* ZnBi8La8Ca7Ba8O48 (C2/m): r2SCANh calculated Eg^SOC 3.46 eV, D_calc 6.84 g/cc, E_hull (compound itself excluded from the hull) 17 meV per atom